First-principles data

According to r2SCAN-D4//ωB97X-D3(BJ), the gas-phase dissociative electron attachment e⁻ + WF6(SMe2) → WF5(SMe2) + F⁻ (remark: not checked against measurements) has a thermochemical threshold at 0 K of 1.01 eV. At the PBEsol + Boltzmann transport with a constant mean free path level, AuSb₂ (space group #205) (cell and coordinates from the r²SCAN meta-GGA) (remark: the same calculation in r2SCAN missed its lab check) shows a weak-field ordinary Hall coefficient at 295 K of -1.07 ×10⁻¹⁰ m³/C. At the r2SCAN+rVV10//rev-vdW-DF2 level, the reaction dmbd* + O* → CH3C(CH)C(CH2)CH3* + OH* on Ru(10-15) (dmbd: 2,3-dimethylbutadiene) (remark: the same calculation in rev-vdW-DF2 missed its lab check) shows an ETS − EIS, with the reactants adsorbed separately as the initial state of 1.86 eV. According to LAK on r2SCAN geometries, an O atom (bonded to 4 In; to 3 In without the defect; 3.96 Å from the defect) at an O vacancy (charge 0; the missing O was bonded to 4 In; nearest metals In at 1.9 Å, In at 2.1 Å, In at 2.3 Å, In at 3.0 Å and Ga at 3.2 Å) in amorphous In-Ga oxide (In:Ga = 3:1) (remark: such values missed their lab check; a learned potential made the glass; it may ionize in a larger cell) has a ¹⁷O NMR quadrupolar coupling parameter C_Q of 3.11 MHz. At the r²SCAN level, interstitial Ru in amorphous ZrO₂ (for q = +2, averaged over cells with only the lowest-energy site of each counted) (remark: this method missed its lab check; a learned potential made the glass) shows a NN distance around Ru of 2.04 angstrom. At the transition-state theory on ωB97M-V//r2SCAN+rVV10 level, the reaction O-H* + Ru(tmm)(CO)3 → O-Ru(CO)3(tmm·H)* (Ru(tmm)(CO)3 = tricarbonyl(trimethylenemethane)ruthenium) at a full inhibitor layer of (dimethylamino)trimethylsilane (bound by SiMe3(NMe2) + H* → SiC3H9* + C2H7N; 2.7 per nm²), less one molecule per cell, on a-Al₂O₃ with a surface OH coverage of 7.2 per nm² (supercell area 1.11 nm², p_gas = 10 Pa) (remark: not checked against measurements; one patch of a glass that a learned potential made; the slab has a lower form; with estimated vibrations) shows an Arrhenius activation energy referenced to the adsorbed state at 250 °C of 1.44 eV, a log10 k_fwd (k_fwd in s⁻¹, adsorbed reactant) at 250 °C of -1.5, a log10 of the backward rate constant (s⁻¹) at 250 °C of 0.7 and a log10 of the one-way (forward) rate per site in s⁻¹ at 250 °C, with no reverse reaction of -7.8. According to scalar-relativistic CCSD(T), an isolated pair of neutral Cr and Sn atoms (lowest electronic state found, relative to the separate atoms) (remark: not checked against measurements) has a pair potential V(r) at r = 1.4 Å of 30.47 eV, a pair potential V(r) at r = 1.5 Å of 19.72 eV, a pair potential V(r) at r = 1.6 Å of 12.62 eV, a pair potential V(r) at r = 1.8 Å of 4.770 eV, a pair potential V(r) at r = 2 Å of 1.304 eV and a pair potential V(r) at r = 2.2 Å of -0.267 eV. At the HSE level, a H–vacancy defect pair (Hᵢ–V_O) in HfZrO₄ (space group #7) (ordered alloy, lowest-energy configuration for each charge state) (remark: the supercell may bias an open shell's anisotropy; a charge isn't stable at this strain; not checked against measurements) shows a CTL (-2/-3) referenced to the valence band edge, +2% in-plane biaxial strain on (001) of 5.340 eV. At the r2SCAN-D4//ωB97X-D3(BJ) level, the gas-phase formation of GeCl₃SiH₃ and HCl from GeCl₄ and SiH₄ by silylation (remark: not checked against measurements) shows an enthalpy change of the reaction at 298 K of 33.8 kJ mol⁻¹. According to harmonic transition-state theory on RPBE//rev-vdW-DF2, the reaction SiHOCH3* → SiOCH3* + H* on Si-terminated NbSi2(10-12) (remark: the surface itself rearranges) has a decadic logarithm of the forward rate coefficient in s⁻¹ at 200 °C of 13.0, a decadic logarithm of the forward rate coefficient in s⁻¹ at 300 °C of 13.1 and a decadic logarithm of the forward rate coefficient in s⁻¹ at 400 °C of 13.1. According to CCSD(T)//ωB97X-D3(BJ), gaseous GaMeI2 (name: diiodo(methyl)gallium) has a VIE of 9.33 eV. At the transition-state theory on ωB97M-V//r2SCAN+rVV10 level, the reaction Si-H* + Hf(NEtMe)4 → Si-Hf(NEtMe)3* + HNEtMe (Hf(NEtMe)4 = tetrakis(ethylmethylamido)hafnium) on Si(100)-(2×1), with one H on each dimer atom (1.18 nm² cell, gas at 10 Pa) (remark: r2SCAN+rVV10 missed its lab check on sticking probabilities; crowded by its periodic images) shows a log10 of the net rate per site in s⁻¹ at 150 °C, for this reaction in the absence of competing ones of -2.2, a log10 of the net rate per site in s⁻¹ at 250 °C, for this reaction in the absence of competing ones of -2.4, a log10 of the net rate per site in s⁻¹ at 350 °C, for this reaction in the absence of competing ones of -2.5 and a log10 of the net rate per site in s⁻¹ at 450 °C, for this reaction in the absence of competing ones of -2.5.